First-principles data

- orthorhombic F3Y, Ar interstitial defect (Ar_i): hybrid DFT (HSE06) (remark: this charge state isn't settled) distance between Ar and its nearest neighbor Y in the +2 charge state 2.63 angstrom, distance between Ar and its nearest neighbor F in the 0 charge state 2.62 angstrom, distance between Ar and its nearest neighbor F in the -2 charge state 2.61 angstrom, distance between Ar and its nearest neighbor F in the -4 charge state 2.62 angstrom